Computed values

InGaBi₂ [P3m1] | M06-SX | theoretical band-gap energy: 0.00 eV